DFT results

Within HSE06, the Ir_{Co} defect (8-fold site) in Co3Cu2Al8 (Cmmm) (1 in 6) is found to have an electronic DOS in a window of about ±0.4 eV centered on the Fermi energy of 0.242 states/eV per atom.

Au substituting for Ir (next to 1 Cr and 11 Ir) in CrIr8 (I4/mmm) (1 in 24) was studied in HSE06, where its electronic DOS in a window of about ±0.4 eV centered on the Fermi energy equals 0.624 states/eV per atom.

Within PBEsol, the Ag_{i}^0 defect in Mg4La5Ag (P4/mmm) (40-atom cell) is found to have an electronic DOS in a window of about ±0.4 eV centered on the Fermi energy of 0.982 states/eV per atom.

The Ta_{Nb} defect (next to 6 C) in Nb2W4C3N3 (P3m1) (25% Ta) was studied in LDA, where its electronic DOS in a window of about ±0.4 eV centered on the Fermi energy equals 0.273 states/eV per atom.

La2Y2Zn3Ga (R3m) was studied in r2SCAN, where its electronic DOS in a window of about ±0.4 eV centered on the Fermi energy equals 0.841 states/eV per atom, its shear modulus (VRH average) equals 30.02 GPa, its Hill Young's modulus EH equals 76.58 GPa, its ΔH_mix relative to La4Zn3Ga (R-3m) and Y4Zn3Ga (R-3m) equals 22.17 meV atom⁻¹, its νH equals 0.275 and its polycrystalline longitudinal sound velocity equals 4.004 km/s.

The S_{Rh}^0 defect in RhBiS2 (R-3m) (28-atom cell) was studied in r2SCAN, where its electronic DOS in a window of about ±0.4 eV centered on the Fermi energy equals 0.255 states/eV per atom.

Within r²SCAN+rVV10, the Al_{Fe} defect (next to 5 Co and 3 Fe) in Fe5Co3 (R-3m) (1 in 20) is found to have an electronic DOS in a window of about ±0.4 eV centered on the Fermi energy of 0.360 states/eV per atom, a spin polarization near the Fermi level of -18.91 %, a net μ_spin per cell of 72.35 μ_B and a maximum local spin moment of 2.997 μ_B.

Within HSE06, the Hf_{Sc} defect in ScRhPt2 (P4/mmm) (1 in 8) is found to have an electronic DOS in a window of about ±0.4 eV centered on the Fermi energy of 0.575 states/eV per atom.

The Zr_{Hf} defect (next to 4 C and 2 N) in Hf2NbCN2 (I4mm) (1 in 10) was studied in SCAN, where its electronic DOS in a window of about ±0.4 eV centered on the Fermi energy equals 0.300 states/eV per atom.

Within SCAN+rVV10, the C_{N} defect in HfMoN (P3m1) (1 in 9) is found to have an electronic DOS in a window of about ±0.4 eV centered on the Fermi energy of 0.350 states/eV per atom.

Within r²SCAN+SOC, the Cu_{W} defect (12-fold site) in A15 tungsten (1 in 32) is found to have an electronic DOS in a window of about ±0.4 eV centered on the Fermi energy of 0.391 states/eV per atom.

A neutral Al vacancy (next to 6 Al, 2 Co and 6 Ru) in RuCoAl2 (Pmm2) (24-atom cell) was studied in r²SCAN+SOC, where its electronic DOS in a window of about ±0.4 eV centered on the Fermi energy equals 0.708 states/eV per atom.